Simulation summary

## TaAl5 (R-3c)
GGA-PBEsol results
density of states within about 0.4 eV of the Fermi level: 0.273 states/eV per atom